Calculations on a Cl atom (bonded to W, and to 2 Ru of the surface) of intact adsorbed WCl5 on Ru(0001) surface with a 1/4 ML p(2×2) oxygen adlayer in hcp hollow sites (areal coverage of 0.99 per square nanometer) with r2SCAN ΔSCF on r2SCAN+rVV10 geometries (remark: not checked against measurements) yield a BE(Cl 2p3/2) + Φ(adsorbate-free surface) − BE(Cl 2p3/2, Cl bonded to H in HCl gas) of -3.29 eV, a Cl 2p3/2 BE shift, initial-state part (adsorbate-free surface WF added, reference: Cl bonded to H in gas-phase HCl) of 1.21 eV and a Cl 2p3/2 BE shift due to final-state effects, referenced to Cl bound to H in HCl vapor (WF of the adsorbate-free surface added to the BE) of -4.50 eV.

Calculations on a Cl atom (in ClH2Si; bonded to Si, and to Si of the surface) of reacted SiH2Cl2 (split into ClH2Si (on C and Si) and Cl (on Si)) on bare 4H-SiC(11-20) (coverage 0.93 per nm²) with HSE06 ΔSCF on r2SCAN+rVV10 geometries (remark: not checked against measurements; other products may be lower) yield a ΔBE(Cl 2p3/2) vs. Cl bonded to Si in SiH2Cl2(g) of -0.41 eV.

Calculations on a Cl atom (bonded to Hf, and to 2 La of the surface) of intact adsorbed HfCl4 on hydroxylated hexagonal La2O3(0001) surface at a coverage of 10.0 OH nm⁻² (areal coverage of 0.83 per square nanometer) with r2SCAN ΔSCF on r2SCAN+rVV10 geometries (remark: not checked against measurements; one of several forms of this termination; the surface is metastable, as it has a lower form; a bond of the surface opens; a little less sure, as it converged slowly) yield a ΔBE(Cl 2p3/2) vs. Cl bonded to Hf in HfCl4(g) of -3.97 eV and a final-state contribution to the Cl 2p3/2 core-level shift relative to Cl bonded to Hf in gas-phase HfCl4 of -1.26 eV.

Calculations on a Cl atom (in ClMoO2; bonded to Mo) of reacted MoO2Cl2 (split into ClMoO2 (on Ni) and Cl (on Ni)) on pristine Ni(111) (areal coverage of 1.20 per square nanometer) with PBEsol ΔSCF on r2SCAN+rVV10 geometries (remark: not checked against measurements; other products may be lower) yield a BE(Cl 2p3/2) + Φ(adsorbate-free surface) − BE(Cl 2p3/2, Cl bonded to Mo in MoO2Cl2 gas) of -2.78 eV.

With HSE06 ΔSCF on r2SCAN+rVV10 geometries, we obtain for a Cl atom (in Cl2Hf; bonded to Hf) of the adsorbed product of the step O-H* + O-HfCl3* → (O)2HfCl2* + HCl (earlier: HfCl4 binds at O-H and loses Cl as HCl) on hydroxyl-covered monoclinic HfO2(001) with a bridging OH density of 7.6 × 10¹⁴ cm⁻² (areal coverage of 0.95 per square nanometer) (remark: not checked against measurements; the product may have lower forms) a ΔBE(Cl 2p3/2) vs. Cl bonded to Hf in HfCl4(g) of -2.37 eV.

Calculations on a Cl atom (bonded to W, and to Rh of the surface; one of 2 alike) of intact adsorbed WCl5 on pristine Rh(111) (areal coverage of 1.01 per square nanometer) with PBEsol ΔSCF on r2SCAN+rVV10 geometries (remark: not checked against measurements; includes a rearrangement of the slab; may be in another magnetic state; at best metastable, as a reacted form is lower) yield a BE(Cl 2p3/2) + Φ(adsorbate-free surface) − BE(Cl 2p3/2, Cl bonded to H in HCl gas) of -3.43 eV.

Calculations on a Cl atom (bonded to Ta) of intact adsorbed TaCl5 on amorphous Al2O3 with 7.2 OH per nm² (coverage 0.90 per nm²) with HSE06 ΔSCF on r2SCAN+rVV10 geometries (remark: not checked against measurements; one small patch, and a learned potential made the glass; the surface is metastable, as it has a lower form; a bond of the surface opens) yield a core-level Cl 2p3/2 binding-energy shift relative to Cl bonded to Ta in gaseous TaCl5, a mean over 5 such atoms of -3.25 eV.

With PBEsol ΔSCF on r2SCAN+rVV10 geometries, we obtain for a Cl atom (bonded to Si of the surface; Cl-surface Si 2.06 Å) of reacted Cl2 (split into 2 × Cl (on Si)) on Si0.5Ge0.5(100)-(2×1), with one Cl on each dimer atom (coverage 0.82 per nm²) (remark: not checked against measurements; one random arrangement of the alloy; other products may be lower) a Cl 2p3/2 core-level shift (CLS) from Cl bonded to Cl in the free Cl2 molecule of -3.24 eV.

With PBEsol ΔSCF on r2SCAN+rVV10 geometries, we obtain for a Cl atom (in Cl3Si; bonded to Si; Cl-Si 2.01 Å; one of 2 alike) of reacted SiCl4 (split into Cl3Si (on O) and Cl (on In)) on adsorbate-free In2O3(111) in the bixbyite structure (areal coverage of 0.56 per square nanometer) (remark: not checked against measurements; other products may be lower) a ΔBE(Cl 2p3/2) vs. Cl bonded to Si in SiCl4(g) of -1.04 eV.

With r2SCAN ΔSCF on r2SCAN+rVV10 geometries, we obtain for a Cl atom (bonded to Si of the surface) of reacted SiCl4 (split into Cl3Si (on Si) and Cl (on Si)) on bare Si(111), with adatoms and rest atoms (2×2) (coverage 0.65 per nm²) (remark: not checked against measurements; the real surface's full reconstruction is left out; other products may be lower) a ΔBE(Cl 2p3/2) vs. Cl bonded to Si in SiCl4(g) of -3.02 eV, an initial-state component of the Cl 2p3/2 binding energy shift with respect to Cl bound to Si in gaseous SiCl4 of -0.77 eV and a final-state contribution to the Cl 2p3/2 core-level shift relative to Cl bonded to Si in gas-phase SiCl4 of -2.25 eV.

With r2SCAN ΔSCF on r2SCAN+rVV10 geometries, we obtain for a Cl atom (in Cl3Si; bonded to Si, and to W of the surface; one of 2 alike) of the adsorbed product of the step SiCl4 → SiCl3* + Cl* on pristine W(110) (areal coverage of 0.88 per square nanometer) (remark: not checked against measurements; the product may have lower forms) a BE(Cl 2p3/2) + Φ(adsorbate-free surface) − BE(Cl 2p3/2, Cl bonded to Si in SiCl4 gas) of -2.52 eV, a Cl 2p3/2 BE shift, initial-state part (adsorbate-free surface WF added, reference: Cl bonded to Si in gas-phase SiCl4) of 0.41 eV and a Cl 2p3/2 BE shift due to final-state effects, referenced to Cl bound to Si in SiCl4 vapor (WF of the adsorbate-free surface added to the BE) of -2.93 eV.

With PBEsol ΔSCF on r2SCAN+rVV10 geometries, we obtain for a Cl atom (in Cl2HOSi; bonded to Si; one of 2 alike) of the adsorbed product of the step O-SiCl3* + H2O → O-SiCl2(OH)* + HCl (earlier: SiCl4 binds at O-H and loses Cl as HCl) on amorphous InGaZnO4 with 6.9 OH groups/nm² (areal coverage of 0.86 per square nanometer) (remark: not checked against measurements; one small patch, and a learned potential made the glass; the surface is metastable, as it has a lower form; the product may have lower forms) a ΔBE(Cl 2p3/2) vs. Cl bonded to Si in SiCl4(g) of -1.75 eV.

With all-electron r2SCAN ΔSCF on r2SCAN+rVV10 geometries, we obtain for a Cl atom (bonded to Ta; Cl-Ta 2.27 Å; one of 3 alike) of gaseous tantalum pentachloride (TaCl5) (isolated gas-phase molecule) (remark: its lab check passed, but lacked some of these elements) a ΔBE(Cl 2p3/2) vs. Cl bonded to H in HCl(g) of -1.10 eV.

Calculations on a Cl atom (in Cl2Hf; bonded to Hf, and to 2 Ti of the surface; one of 2 alike) of reacted HfCl4 (split into Cl2Hf (on Ti) and 2 × Cl (on Ti)) on bare Ti(0001) (coverage 0.84 per nm²) with PBEsol ΔSCF on r2SCAN+rVV10 geometries (remark: not checked against measurements; other products may be lower) yield a BE(Cl 2p3/2) + Φ(adsorbate-free surface) − BE(Cl 2p3/2, Cl bonded to Hf in HfCl4 gas) of -1.87 eV.

Calculations on a Cl atom (in Cl4Mo; bonded to Mo, and to Ir of the surface; Cl-Mo 2.50 Å, Cl-surface Ir 2.40 Å; one of 2 alike) of reacted MoCl5 (split into Cl4Mo (on Ir and O) and Cl (on Ir)) on (111) surface of iridium with 25% of its fcc hollows occupied by oxygen in a 2×2 superstructure (areal coverage of 0.98 per square nanometer) with RPBE ΔSCF on r2SCAN+rVV10 geometries (remark: not checked against measurements; other products may be lower) yield a BE(Cl 2p3/2) + Φ(adsorbate-free surface) − BE(Cl 2p3/2, Cl bonded to H in HCl gas) of -3.75 eV.

Calculations on a Cl atom (in ClH2Si; bonded to Si; accepting 2 H bonds from O) of reacted SiH2Cl2 (split into ClH2Si (on O) and Cl (with no bond to the surface)) on AlN(0001), with OH on three in four of the top Al atoms and H2O on the rest (coverage 1.00 per nm²) with HSE06 ΔSCF on r2SCAN+rVV10 geometries (remark: not checked against measurements; the slab has an unscreened polarization field; the surface is metastable, as it has a lower form; other products may be lower) yield a ΔBE(Cl 2p3/2) vs. Cl bonded to Si in SiH2Cl2(g) of -2.11 eV.

With r2SCAN ΔSCF on r2SCAN+rVV10 geometries, we obtain for a Cl atom (in Cl4Ta; bonded to Ta, and to Mo of the surface; one of 2 alike) of the adsorbed product of the step TaCl5 → TaCl4* + Cl* on pristine Mo(110) (areal coverage of 0.89 per square nanometer) (remark: not checked against measurements; the product may have lower forms) a ΔE_B(Cl 2p3/2) + Φ(adsorbate-free surface), relative to the average over 5 Cl bonded to Ta in gaseous TaCl5 of -2.23 eV, an initial-state part of the Cl 2p3/2 shift (relative to Cl bonded to Ta in gaseous TaCl5, a mean over 5 such atoms, after adding the adsorbate-free surface's work function) of 0.08 eV and a final-state (screening) part of the Cl 2p3/2 shift (relative to Cl bonded to Ta in gaseous TaCl5, a mean over 5 such atoms, after adding the adsorbate-free surface's work function) of -2.31 eV.

With HSE06 ΔSCF on r2SCAN+rVV10 geometries, we obtain for a Cl atom (bonded to 2 Ga of the surface; one of 2 alike) of reacted Si2Cl6 (split into Cl4Si2 (on O) and 2 × Cl (on Ga)) on bare β-Ga2O3 (010) surface (areal coverage of 0.73 per square nanometer) (remark: not checked against measurements; the surface is metastable, as it has a lower form; other products may be lower) a ΔBE(Cl 2p3/2) vs. Cl bonded to Si in Si2Cl6(g) of -1.17 eV.

With r2SCAN ΔSCF on r2SCAN+rVV10 geometries, we obtain for a Cl atom (bonded to Mo, and to Si and Co of the surface; one of 2 alike) of intact adsorbed MoCl5 on clean CoSi2(111) with the surface stacking sequence Si/Co/Si (areal coverage of 0.91 per square nanometer) (remark: not checked against measurements; at best metastable, as a reacted form is lower) a BE(Cl 2p3/2) + Φ(adsorbate-free surface) − BE(Cl 2p3/2, Cl bonded to H in HCl gas) of -3.27 eV, a Cl 2p3/2 BE shift, initial-state part (adsorbate-free surface WF added, reference: Cl bonded to H in gas-phase HCl) of 1.18 eV and a Cl 2p3/2 BE shift due to final-state effects, referenced to Cl bound to H in HCl vapor (WF of the adsorbate-free surface added to the BE) of -4.45 eV.

Calculations on a Cl atom (in BCl2; bonded to B; one of 2 alike) of reacted BCl3 (split into BCl2 (on N) and Cl (on Si)) on bare β-Si3N4 (10-10) surface (areal coverage of 0.76 per square nanometer) with r2SCAN ΔSCF on r2SCAN+rVV10 geometries (remark: not checked against measurements; other products may be lower) yield a ΔBE(Cl 2p3/2) vs. Cl bonded to B in BCl3(g) of -1.50 eV, an initial-state component of the Cl 2p3/2 binding energy shift with respect to Cl bound to B in gaseous BCl3 of -0.21 eV and a final-state contribution to the Cl 2p3/2 core-level shift relative to Cl bonded to B in gas-phase BCl3 of -1.29 eV.

Calculations on a Cl atom (in Cl4Ta; bonded to Ta, and to Co of the surface; one of 2 alike) of the adsorbed product of the step TaCl5 → TaCl4* + Cl* on pristine Co(0001) (areal coverage of 1.19 per square nanometer) with PBEsol ΔSCF on r2SCAN+rVV10 geometries (remark: not checked against measurements; the product may have lower forms) yield a ΔE_B(Cl 2p3/2) + Φ(adsorbate-free surface), relative to the average over 5 Cl bonded to Ta in gaseous TaCl5 of -2.10 eV.

With RPBE ΔSCF on r2SCAN+rVV10 geometries, we obtain for a Cl atom (in Cl3Ti; bonded to Ti; one of 3 alike) of the adsorbed product of the step O-H* + TiCl4 → O-TiCl3* + HCl on TiN(111) covered by 2/3 ML O + 1/3 ML OH, both on the N sites that continue the bulk lattice (areal coverage of 1.08 per square nanometer) (remark: not checked against measurements; an idealized termination; the product may have lower forms) a BE(Cl 2p3/2) + Φ(adsorbate-free surface) − BE(Cl 2p3/2, Cl bonded to Ti in TiCl4 gas) of -4.63 eV.

With PBEsol ΔSCF on r2SCAN+rVV10 geometries, we obtain for a Cl atom (in Cl2Hf; bonded to Hf, and to Ta of the surface; one of 2 alike) of reacted HfCl4 (split into Cl2Hf (on Ta) and 2 × Cl (on Ta)) on bare θ-TaN(0001), ending in Ta (areal coverage of 1.12 per square nanometer) (remark: not checked against measurements; the surface is metastable, as it has a lower form; other products may be lower) a BE(Cl 2p3/2) + Φ(adsorbate-free surface) − BE(Cl 2p3/2, Cl bonded to Hf in HfCl4 gas) of -1.83 eV.

Calculations on a Cl atom (in ClP; bonded to P) of the adsorbed product of the step O-H* + O-PCl2* → (O)2PCl* + HCl (earlier: PCl3 binds at O-H and loses Cl as HCl) on amorphous SiO2 with 4.1 OH per nm² (coverage 0.69 per nm²) with HSE06 ΔSCF on r2SCAN+rVV10 geometries (remark: not checked against measurements; one small patch, and a learned potential made the glass; the surface is metastable, as it has a lower form; the product may have lower forms) yield a ΔBE(Cl 2p3/2) vs. Cl bonded to P in PCl3(g) of -1.02 eV.

With PBEsol ΔSCF on r2SCAN+rVV10 geometries, we obtain for a Cl atom (bonded to Mo, and to Pt of the surface; Cl-Mo 2.73 Å, Cl-surface Pt 2.34 Å) of intact adsorbed MoO2Cl2 on pristine Pt(111) (areal coverage of 0.94 per square nanometer) (remark: not checked against measurements; partly dissociated, with a bond stretched by over 18%) a BE(Cl 2p3/2) + Φ(adsorbate-free surface) − BE(Cl 2p3/2, Cl bonded to Mo in MoO2Cl2 gas) of -3.17 eV.

With PBEsol ΔSCF on r2SCAN+rVV10 geometries, we obtain for a Cl atom (in Cl4W; bonded to W, and to 3 Ta of the surface; one of 4 alike) of the adsorbed product of the step WCl5 → WCl4* + Cl* on pristine Ta(110) (areal coverage of 0.81 per square nanometer) (remark: not checked against measurements; the product may have lower forms) a BE(Cl 2p3/2) + Φ(adsorbate-free surface) − BE(Cl 2p3/2, Cl bonded to H in HCl gas) of -2.28 eV.

With r2SCAN ΔSCF on r2SCAN+rVV10 geometries, we obtain for a Cl atom (in Cl3Si; bonded to Si; Cl-Si 2.07 Å; one of 2 alike) of the adsorbed product of the step Si2Cl6 → SiCl3* + SiCl3* (SiCl3 = trichlorosilyl) on bare wurtzite ZnO(10-10) (coverage 0.75 per nm²) (remark: not checked against measurements; the product may have lower forms) a ΔBE(Cl 2p3/2) vs. Cl bonded to Si in Si2Cl6(g) of -1.90 eV, an initial-state component of the Cl 2p3/2 binding energy shift with respect to Cl bound to Si in gaseous Si2Cl6 of -0.73 eV and a final-state contribution to the Cl 2p3/2 core-level shift relative to Cl bonded to Si in gas-phase Si2Cl6 of -1.17 eV.

With RPBE ΔSCF on r2SCAN+rVV10 geometries, we obtain for a Cl atom (in Cl3Si; bonded to Si) of reacted SiCl4 (split into Cl3Si (on Cu) and Cl (on Cu)) on bare Cu(100) (coverage 0.99 per nm²) (remark: not checked against measurements; other products may be lower) a BE(Cl 2p3/2) + Φ(adsorbate-free surface) − BE(Cl 2p3/2, Cl bonded to Si in SiCl4 gas) of -2.98 eV.

With HSE06 ΔSCF on r2SCAN+rVV10 geometries, we obtain for a Cl atom (bonded to Cl, and to Ti of the surface) of intact adsorbed Cl2 on pristine (101) facet of anatase TiO2 (areal coverage of 0.86 per square nanometer) (remark: not checked against measurements; less sure, as electrons probably drifted into a level that the hole pulls down) a Cl 2p3/2 core-level shift (CLS) from Cl bonded to Cl in the free Cl2 molecule of -0.93 eV.

With r2SCAN ΔSCF on r2SCAN+rVV10 geometries, we obtain for a Cl atom (bonded to B; accepting an H bond from O) of intact adsorbed BCl3 on hydroxyl-covered monoclinic ZrO2(-111) with a bridging OH density of 4.5 × 10¹⁴ cm⁻² (areal coverage of 0.75 per square nanometer) (remark: not checked against measurements; a bond of the surface opens) a ΔBE(Cl 2p3/2) vs. Cl bonded to B in BCl3(g) of -2.54 eV, an initial-state component of the Cl 2p3/2 binding energy shift with respect to Cl bound to B in gaseous BCl3 of -0.96 eV and a final-state contribution to the Cl 2p3/2 core-level shift relative to Cl bonded to B in gas-phase BCl3 of -1.58 eV.

With r2SCAN ΔSCF on r2SCAN+rVV10 geometries, we obtain for a Cl atom (bonded to 2 Cu of the surface; one of 2 alike) of reacted Si2Cl6 (split into Cl4Si2 (on Cu and O) and 2 × Cl (on Cu)) on bare Cu2O (111) substrate (areal coverage of 0.81 per square nanometer) (remark: not checked against measurements; another termination may be more stable; the surface is metastable, as it has a lower form; other products may be lower) a ΔBE(Cl 2p3/2) vs. Cl bonded to Si in Si2Cl6(g) of -3.42 eV, an initial-state component of the Cl 2p3/2 binding energy shift with respect to Cl bound to Si in gaseous Si2Cl6 of -1.19 eV and a final-state contribution to the Cl 2p3/2 core-level shift relative to Cl bonded to Si in gas-phase Si2Cl6 of -2.23 eV.

Calculations on a Cl atom (in Cl5Si2; bonded to Si; one of 5 alike) of the adsorbed product of the step O-H* + Si2Cl6 → O-Si(SiCl3)Cl2* + HCl (SiCl3 = trichlorosilyl) on GaAs(110) fully covered with Ga-OH and As-H groups (one OH per top Ga, one H per top As) (areal coverage of 0.74 per square nanometer) with HSE06 ΔSCF on r2SCAN+rVV10 geometries (remark: not checked against measurements; the surface is metastable, as it has a lower form; the product may have lower forms) yield a ΔBE(Cl 2p3/2) vs. Cl bonded to Si in Si2Cl6(g) of -1.15 eV.